Hf3Cu4SiGe in P-6 was studied in PET-MAD-S 1.6 (machine-learned potential), where its B0 equals 143 GPa. CaZnO2 in P3_121 was studied in MACE-MPA-0 (machine-learned potential), where its B0 equals 97 GPa. Within PET-OMat-S (machine-learned potential), Rb2NiCl5 in I4mm is found to have a B0 of 11 GPa. MgCu2SiS2TeSe in Cm was studied in DFT-PBEsol, where its B0 equals 69 GPa. Within Stillinger-Weber (force field), ordered Cd0.5Hg0.5S0.5Se0.5 in Cm is found to have a B0 of 59 GPa. Ir3Zn2 in R-3m was studied in DFT-PBEsol, where its B0 equals 261 GPa. Within SevenNet-l3i5 (machine-learned potential), FeCo3 in P-3m1 is found to have a B0 of 195 GPa. Within PET-OMat-S (machine-learned potential), Ni2Cu4SnSb7 in Pm is found to have a B0 of 79 GPa. Ta2RuCoSi2 in R-3m was studied in PET-OMat-S (machine-learned potential), where its B0 equals 183 GPa. Ac2Cd2AsPO2 in Imma was studied in SevenNet-0 (machine-learned potential), where its B0 equals 75 GPa. Ti4Ir3 in P6_3/m was studied in DFT-PBEsol, where its B0 equals 198 GPa. Within PET-OMat-S (machine-learned potential), BaLaSb in I4/mmm is found to have a B0 of 29 GPa. Al5GaP2As4 in C2 was studied in DFT-r2SCAN, where its B0 equals 93 GPa. potassium manganese trichloride in P2_1/m was studied in DFT-PBEsol (remark: not the ground state), where its B0 equals 13 GPa. Mn5Si in P-62m was studied in DFT-r2SCAN, where its B0 equals 295 GPa. Within SevenNet-0 (machine-learned potential), CaPb2Te3 in Immm is found to have a B0 of 36 GPa.